Zr2O3S (Pca21) / r²SCAN / modulus of elasticity in shear 94 GPa / Young's modulus 242 GPa
(131)-oriented Sc4Lu2SiS5 surface (Cm) / r²SCAN / surface energy γ 0.73 J/m²
MoAlF6 (R-3), temperature: 300 / Boltzmann equation in the hybrid HSE06 (remark: without scattering by spins) / HSE06-BTE ⟨κ_l⟩ at 300 K 6.67 W/(m·K) / smallest principal value of the HSE06 BTE lattice thermal conductivity tensor at 300 K 5.89 W/(m·K) / highest-to-lowest directional ratio of lattice thermal conductivity κ_l at 300 K obtained by solving the BTE with HSE06 1.40
SmSbOSe2 (Pnma) / HSE06+D3 (remark: 4f moments left out) / total magnetic moment per atom 0.00 μB/atom
AlInBeS4 (I-4) / r2SCAN+rVV10 / density 3.24 g/cm^3 / formation energy with respect to competing phases 35 meV per atom / E_coh 4.27 eV atom⁻¹
Cr4CoZnO8 (F-43m), temperature: 300, mass of: Cr, mass: 27.0 / Boltzmann equation in r2SCAN+U, with Cr's mass set to 27 (remark: without scattering by spins) / κ_ph along b (300 K, Peierls–Boltzmann equation, r²SCAN+U, mass substitution on one element) 41.21 W/(m·K) / phonon thermal conductivity in the c direction at 300 K from the BTE with r2SCAN+U force constants and an artificial mass for one element 41.21 W/(m·K)
AlGeBO5 (Pnnm) / r²SCAN / ΔE_f -2.46 eV atom⁻¹
HgSe7 (P3121) / r2SCAN+rVV10 / formation energy with respect to competing phases 16 meV per atom
skutterudite Ir2Sn3S3 / r2SCAN+rVV10 / V/N 20.8 Å³ per atom
AuSi2As2P (Cmc21) / HSEsol / V/N 20.4 Å³ per atom
TaNbC2 (P63/mmc) / r²SCAN / total magnetic moment per atom 0.00 μB/atom
Ga2SbAs (Pna21) / r2SCAN+rVV10 / V/N 25.3 Å³ per atom
SnTi2CaO6 (Cmc21) / r²SCAN / total magnetic moment per atom 0.00 μB/atom
Fe3Ge (Pm-3m) / revTPSS / density 8.64 g/cm^3 / Fermi-level density of states 0.61 per eV per atom
Nb2O3F3 (R-3m) / r2SCAN+rVV10 / highest Drude plasma frequency along any direction 3.72 eV
V5O4S (P63/mmc) / r²SCAN / total magnetic moment per atom 0.00 μB/atom
VNa3OS3 (R3m) / HSE06+D3 / calculated minimum vertical gap between the valence and conduction bands 2.57 eV / density 2.60 g/cm^3 / formation energy with respect to competing phases 90 meV per atom
GaCuGe2P4 (I-4), temperature: 300 / PBEsol / phonon thermal conductivity κ_ph in the best heat-conducting direction at 300 K (Boltzmann transport, PBEsol functional) 53.39 W/(m·K) / average κ_L at 300 K without isotope scattering (PBEsol, phonon BTE) 56.74 W/(m·K) / four-phonon scattering fraction for heat-carrying phonons at 300 K (BTE, PBEsol) 13.5 % / thermal-conductivity-weighted median phonon mean free path Λ_50 at 300 K (Boltzmann transport, PBEsol) 437.5 nm / lattice thermal conductivity along the a axis at 300 K from the Boltzmann transport equation with the PBEsol functional 53.39 W/(m·K) / b-axis lattice thermal conductivity κ_lat at 300 K (PBEsol, phonon BTE) 53.39 W/(m·K)
(001)-oriented (NO)F·3HF surface (Cc) / r2SCAN+rVV10 (remark: may be polar) / surface energy γ 0.38 J/m²
cubic ZrOS / G₀W₀@r2SCAN, before the exciton / calculated G0W0 band gap without excitonic effects 3.80 eV
GdSiBO5 (P21/c) / r²SCAN / V/N 10.8 Å³ per atom
Y3CH (C2/m) / r²SCAN (remark: the magnetic order is undecided) / maximum on-site magnetic moment 0.12 Bohr magnetons / μ_0M_s 0.14 T / Fermi-level spin polarization magnitude 3 %
BaSiI (Pmm2) / r²SCAN / V/N 41.9 Å³ per atom
Be2Ir (Fddd) / r2SCAN+rVV10 / V/N 10.1 Å³ per atom
rutile VO2 (P42/mnm) / SCAN / density 4.71 g/cm^3 [measured: density = 4.65 g/cm³ (tetragonal, theoretical density)]
ScMg2S3 (P63/mmc) / r2SCAN+rVV10 / ΔE_f -1.81 eV atom⁻¹
Hf2Mg2Te4IBr3 (P3m1) / HSE06 / calculated minimum vertical gap between the valence and conduction bands 1.12 eV
Cs6Lu8O18 (P-1), gap: HSE06, wavelength: 589, thickness: 500 / r2SCAN with independent particles and HSE06's gap, at long wavelengths / independent-particle refractive index in the long-wavelength limit 1.86 / long-wavelength birefringence in the independent-particle approximation 0.061
NbTaO4 (C2/m) / r²SCAN / density 6.90 g/cm^3 / formation energy with respect to competing phases 59 meV per atom / E_coh 7.08 eV atom⁻¹
TiHf2O6 (Pbcn) / r²SCAN (remark: without LO-TO splitting) / highest Γ-point phonon frequency 805 cm^-1
Be2ZnS3 (Imm2) / r²SCAN / ΔE_f -1.12 eV atom⁻¹
GaPt5Ti5Ge2Si2 (I-4m2) / r²SCAN / V/N 17.3 Å³ per atom